Calculations on an F atom (bonded to Mo, and to Ru of the surface; F-Mo 1.98 Å, F-surface Ru 2.15 Å; one of 3 alike) of intact adsorbed MoF6 on pristine ruthenium (0001) substrate (θ = 0.99 nm⁻²) with RPBE ΔSCF on r2SCAN+rVV10 geometries (remark: its lab check passed, but had no case like this; at best metastable, as a reacted form is lower) yield a F 1s core-level binding energy relative to E$_F$ (calibrated against one experimental peak) of 683.94 eV.

With HSE06 + transition-state theory with r2SCAN prefactors, we obtain for oxygen vacancy in amorphous indium–gallium–zinc oxide (In:Ga:Zn atomic ratio 2:3:1) (174-atom model no. 6) (remark: a learned potential made the glass; not checked against measurements; a lower path may be missing) a log10 D (cm²/s) at 100 °C, E$_F$ at the CBM, with trapping in charge state 0 of -24.8, a log10 D (cm²/s) at 200 °C, E$_F$ at the CBM, with trapping in charge state 0 of -19.9, a log10 D (cm²/s) at 300 °C, E$_F$ at the CBM, with trapping in charge state 0 of -16.7 and a log10 D (cm²/s) at 400 °C, E$_F$ at the CBM, with trapping in charge state 0 of -14.4.

With r²SCAN, we obtain for V occupying the Ru site at the (110) glide plane, sheared to the top of the [001] slip barrier, in cubic AlRu (Pm$\bar{3}$m, no. 221) (remark: this method probably overstates the magnetism) a μ(V) at the nearest site to the fault plane of 1.93 μ_B and a local magnetic moment on V in the bulk-like region away from the fault of 0.06 μ_B.

Calculations on gaseous InF2(OH) (name: difluoro(hydroxo)indium) with ωB97X-D3(BJ) yield an energy of zero-point vibrations of 0.454 eV, an ω$_{min}$ (harmonic) of 111 cm-1 and a maximum harmonic vibrational wavenumber of 3882 cm-1.

Calculations on an In atom (bonded to 5 O; 3.92 Å from the defect) at an O vacancy holding one H (charge +1; as H on metal; the missing O was bonded to 1 In and 2 Ga; nearest metals Ga at 1.7 Å, In at 2.2 Å, Ga at 2.4 Å, Ga at 2.7 Å and Ga at 3.5 Å) in a-InGaO (In:Ga = 3:1) with r²SCAN (remark: such values missed their lab check, which had only other elements; a learned potential made the glass) yield a ¹¹⁵In quadrupole coupling C_Q (eQV_zz/h) of 257 MHz and an electric-field-gradient (EFG) asymmetry η of 0.39.

Calculations on the gas-phase dissociative electron attachment e⁻ + AlBr3(NHMe2) → AlBr2(NHMe2)⁻ + Br with B2GP-PLYP-D3(BJ)//ωB97X-D3(BJ) (remark: not checked against measurements) yield a minimum energy thermochemically required for the reaction at 0 K of 3.16 eV.

With DD-PBE0 on HSE06 geometries, we obtain for Ti on Hf's site in monoclinic HfO2 (P21/c) (charge -1, spin 1/2, about C1 symmetry, nucleus: O with 2 Hf at 2.02 to 2.04 Å and 1 Ti at 2.06 Å, 2.06 Å from the atom with the most spin) an isotropic ¹⁷O HFCC of 2.75 MHz, an axial component of the ¹⁷O hyperfine tensor, (A∥ − A$_{iso}$)/2 of -1.06 MHz, a ¹⁷O NQCC of 0.63 MHz and a Voronoi spin population of the atom of 0.000 electrons.

Calculations on gaseous Cu(acac)(N2) (name: (acetylacetonato)(dinitrogen)copper) with r2SCAN-D4//ωB97X-D3(BJ) (remark: not checked against measurements; an electronic state is unsure) yield a vertical ionization energy of 7.70 eV.

With r2SCAN + T-matrix and Boltzmann transport, we obtain for a sulfur dopant on an oxygen site in OZn (neutral, defect concentration 1 × 10²⁰ cm⁻³) (remark: this method missed its lab check; the longest shear waves are probably too slow) an average inverse relaxation time for phonon-defect scattering at 0.5 THz (mass term only) of 0.00073 ns⁻¹ and an average inverse relaxation time for phonon-defect scattering at 1 THz (mass term only) of 0.011 ns⁻¹.

Calculations on a substitutional boron atom occupying the germanium site at the (0001) stacking fault of type I3 (T2) in hexagonal Ge (P6$_3$/mmc, no. 194) (charge state -1, relative to its bulk site) with HSE06 on r2SCAN geometries (VASP) (remark: not checked against measurements) yield a site energy ΔE in a hexagonal (ABA) stacking environment, 1.2 Å from the central plane of the planar defect of -0.009 eV, a site energy at 2.1 Å from the fault center (cubic stacking) of -0.053 eV and a site energy at 4.5 Å from the fault center (cubic stacking) of -0.055 eV.

With HSE, we obtain for a defect pair of an oxygen vacancy defect and a silicon dopant on an aluminum site in α-Al$_2$O$_3$ (R$\bar{3}$c, no. 167) (charge -2, spin 1/2, about C1 symmetry, nucleus: O with 4 Al at 1.85 to 1.97 Å, 2.96 Å from the atom with the most spin) a smallest-magnitude principal value of the ¹⁷O hyperfine tensor of -30.2 MHz, an oxygen-17 hyperfine interaction tensor eigenvalue with the middle absolute value of -30.3 MHz, a ¹⁷O principal hyperfine coupling constant (largest in magnitude) of -39.7 MHz and a core-polarisation term of the isotropic ¹⁷O HFCC of 1.88 MHz.

Calculations on Mo on Al's site paired with one Al vacancy in Mo3Al (Pm-3n) with RPBE (remark: not checked against measurements) yield a complex binding energy for Al vacancy and Mo on Al's site (positive if bound) of 0.01 eV.